First-principles data

According to rev-vdW-DF2, the elementary step MoO2Cl2* → MoO2Cl* + Cl* on H-covered Mo(110) with 10.7 preadsorbed H atoms per nm² (slab area 1.12 × 10⁻¹⁴ cm² per cell) has a breaking Mo-Cl bond distance at the TS of 3.12 Å, a rigid-slab imaginary frequency at the first-order saddle point, given as a positive number of 67 1/cm, a net Bader charge of the adsorbate at the transition state of -1.92 e and a zero-point energy correction to the forward activation energy of -0.01 eV. According to rev-vdW-DF2, bond cleavage in MoNCl3* yielding MoNCl2* and Cl* on the Mo/N-terminated (001) facet of β-phase Mo2N has a breaking Mo-Cl bond distance at the TS of 3.34 Å, a rigid-slab imaginary frequency at the first-order saddle point, given as a positive number of 74 1/cm, a net Bader charge of the adsorbate at the transition state of -1.49 e and a zero-point energy correction to the forward activation energy of -0.01 eV.